Calculations on neutral Se(i) in NaCuMnSe2 [Cm] (30 atoms/cell) with PBEsol yield a net spin moment of the cell of 0.000 μB and a largest spin moment on one atom of 3.852 μB.

Calculations on Co5Te6 [R-3] with r2SCAN yield a lattice constant a of 6.661 Å, a lattice constant c of 16.10 Å, a density of 8.539 g/cm³, a mean distance to the nearest neighbour of 2.559 Å and a shortest distance between two atoms of 2.549 Å.

With PBEsol, we obtain for a neutral F interstitial in CaLa2CoO6 [R-3] (30-atom cell) a density of states within about 0.4 eV of the Fermi level of 0.374 states/eV per atom, a spin polarisation near the Fermi level of -70.01 %, a net spin moment of the cell of 2 μB and a largest spin moment on one atom of 0.570 μB.

With OFR2, we obtain for the MgV2O6(001) surface [C2/c] (slab thickness = 8.1 Å) (remark: doubtful: it includes the strain energy of another functional's geometry) a surface energy of 0.92 J/m2.

Calculations on Ir substituting for Ca (10-fold site) in Ca3SiO [Imma] (1 in 18) with HSEsol (remark: doubtful: the k-mesh, or the interpolation on it, may be too coarse) yield a net spin moment of the cell of 0.250 μB and a largest spin moment on one atom of 0.094 μB.

Calculations on neutral In(Y) in YAuIn [P31m] (27 atoms/cell) with r2SCAN yield a mean outward shift of the defect site's first shell of neighbours of 0.003 Å and a largest shift of a host atom of 0.081 Å.

Calculations on Mg2Cd3S3Te2 [R3m] with r2SCAN yield a formation energy of -0.93 eV/atom.

Calculations on the Sc3Ir2In3(10-10) surface [P-62m] (slab thickness = 19.2 Å) with HSE06 (remark: doubtful) yield a density of states within about 0.2 eV of the Fermi level of 0.462 states/eV per atom.